DFT results

Within PBE, O substituting for N in Zr3N2 (R-3c) (1 in 12) (remark: doubtful: it includes the strain energy of another functional's geometry) is found to have a substitution energy of -1.86 eV.
the (001) orthorhombic Si6Ta2Ti surface (C222) (d_slab = 19.7 Å) was studied in PBEsol, where its density of states within about 0.2 eV of the Fermi level equals 0.487 states/eV per atom.
the (11-20) trigonal GaInSb2 surface (P3m1) (d_slab = 6.7 Å) was studied in PBE+D3, where its ionization energy equals 4.81 eV.
Within LDA, a neutral P interstitial (P_i) in trigonal Al2As3Ga2P (P3m1) (periodic cell with 32 atoms) is found to have a calculated gap between filled and empty levels of 0.000 eV.
A 2D slab of NSb was studied in LDA (remark: doubtful: it relaxed to a cell whose proportions differ from the given one's by over 8%), where its ionization energy equals 4.94 eV.
A neutral Sc vacancy (site 2 of 2) in Sc2GaAlO6 (R3) (40-atom cell) was studied in HSEsol, where its calculated widest gap near the Fermi level equals 4.292 eV, its calculated gap between filled and empty levels equals 1.157 eV, its net spin moment of the cell equals 3 μB and its largest spin moment on one atom equals 0.642 μB.
The (001) surface of ScAlO3 (C2/m) (19.2 Å film) was studied in PBEsol (remark: doubtful: it includes the strain energy of another functional's geometry), where its surface energy equals 1.02 J/m².
A 2D slab of monoclinic S4SnZr (P2/m) (1 monolayer) was studied in HSE06, where its calculated smallest direct gap equals 1.799 eV.
A Zr dopant on a Hf site (Zr_Hf) (site 1 of 6) in monoclinic CHf6N3 (Pm) (16.7% Zr substitution) was studied in r2SCAN, where its lattice constant a equals 5.592 Å, its lattice constant b equals 3.229 Å, its lattice constant c equals 8.034 Å and its change in volume per atom equals 0.933 %.
Within PBE, rhombohedral AlAsGaSb (R3m) is found to have a bulk modulus of 52 GPa.
Within PBEsol, WMoP2As2 (Cm) is found to have a formation energy of -0.34 eV per atom.
Within PBE+D3(BJ), a neutral Te-on-Sb antisite (Te_Sb) (site 2 of 3) in monoclinic BiSb3SeTe5 (Cm) (periodic cell with 30 atoms) is found to have a mean outward shift of the defect site's first shell of neighbours of 0.024 Å and a largest shift of a host atom of 0.152 Å.